Calculated properties

trigonal GeS₇Sb₃Sc (P3m1) by HSE → theoretical minimum vertical band gap 1.033 eV
rhombohedral S₈Sn₃Ti (R3̄m) by HSEsol → theoretical minimum vertical band gap 1.372 eV